First-principles data

DD-PBE0 on HSE06 geometries predicts that the Sr_{Hf}-V_{O} complex in HZO (HfZrO₄) [Pc] (polar orthorhombic phase, Hf and Zr in alternate (001) planes, charge +1, spin 1/2, on the O site with 2 Hf and 1 Zr at a mean 2.11 Å, about C1 symmetry, nucleus: O with 2 Zr at 2.07 to 2.09 Å, 1 O at 2.20 Å, 1 Sr at 2.65 Å and 1 Hf at 2.83 Å, with the most spin) (remark: this charge is never the stable one) has a Fermi contact hyperfine coupling a_iso of ¹⁷O of -47.7 MHz, an electron–nuclear dipolar coupling constant T for ¹⁷O (A∥ = A_iso + 2T) of -75.9 MHz, a ¹⁷O NQCC of -8.14 MHz and a site spin magnetisation (Voronoi-cell integration) of 0.480 electrons.

HSE06 predicts that Reᵢ in silicon (Si) (charge 0, spin 1/2, about D2 symmetry, nucleus: Si with 4 Si at 2.35 to 2.39 Å and 1 Re at 2.72 Å, 2.72 Å from the atom with the most spin, mean of 2 alike, the lower in axial coupling's size of 2 such) (remark: rough, as it's sensitive to the k-mesh; the isotropic part lacks core polarization) has an isotropic hyperfine constant a(²⁹Si) of 13.0 MHz and a b(²⁹Si) (A∥ = a + 2b) of -0.65 MHz.

r²SCAN predicts that the Ge_{La}-Y_{La} complex in hexagonal lanthanum oxide [P3̄m1] (charge -3, atom: O with 4 La at 2.37 to 3.26 Å and 1 Y at 2.38 Å, 2.4 Å from the defect) has a ground-state q_Bader(O) of -1.43 e and a Bader charge difference Δq of O (defective minus pristine crystal) of 0.01 e.

rev-vdW-DF2 predicts that SiH₃ on the (211) surface of rhodium precovered with 3.7 silicon atoms per nm² (1.07 nm² cell) (remark: an adsorbed state may be short-lived) has an adsorbate net charge from Bader charge analysis of 0.60 e, an adsorbate-induced work function change of -0.22 eV and a highest adsorbate normal-mode frequency (harmonic approximation) of 2140 cm⁻¹.

PBEsol on rescaled r²SCAN geometries predicts that a freestanding 0.66-nm-thick (112)-oriented thin film of niobium phosphide (NbP) [I4₁md] (6 atomic layers, unlike faces with the top one Nb-terminated, with 3.4 H atoms/nm² adsorbed in an ordered layer on the top face, 300 K, current along [1-10]) (remark: not checked against measurements) has a ballistic conductance normalised to width of 2.68 G₀/nm, an area-specific ballistic conductance G_bal/A of 0.319 ×10¹⁵ S/m², a ballistic conductance per unit area relative to bulk of 4.43 and a ratio of electrical conductivity to that of the bulk for a common constant relaxation time of 1.83.

r²SCAN gives GaSb [F-43m] (in tension along [100], other stresses relaxed) a strain perpendicular to both the pulling direction and [010] at 1% axial extension of -0.3 %, a strain perpendicular to both the pulling direction and [010] at 2.5% axial extension of -0.7 %, a strain perpendicular to both the pulling direction and [010] at 5% axial extension of -1.3 %, a strain perpendicular to both the pulling direction and [010] at 7.5% axial extension of -1.9 %, a strain perpendicular to both the pulling direction and [010] at 10% axial extension of -2.4 % and a strain perpendicular to both the pulling direction and [010] at 12.5% axial extension of -2.8 %.

r²SCAN gives P on Si's site with added H near the interface of nitrided SiO2 on the polar faces of 4H-SiC (3.3 Å into the 4H-SiC from interface 1, the Si face, (0001), of 4H-SiC against nitrided SiO2) (remark: one site in one model; the passivant doesn't stay bonded at the defect; its depth differs with its charge; not checked against measurements) a dissociation energy to interstitial H 4.9 Å inside the 4H-SiC, Fermi level at the top of the 4H-SiC valence band of -0.10 eV.

HSE06 on r²SCAN geometries gives an In atom (bonded to 5 O; 3.42 Å from the defect) at an O vacancy holding one H (charge -1; as H on metal; the missing O was bonded to 2 Ga and 1 Zn; nearest metals Ga at 1.4 Å, Zn at 1.9 Å, Ga at 2.3 Å, Ga at 3.0 Å and Zn at 3.4 Å) in glassy InGaZnO₄ (remark: such values missed their lab check, which had only other elements; a learned potential made the glass; it may ionize in a larger cell; metals trap two of the electrons, and in HSE06 such forms are almost never as stable as charge +1) a quadrupole coupling constant C_Q of ¹¹⁵In of 149 MHz.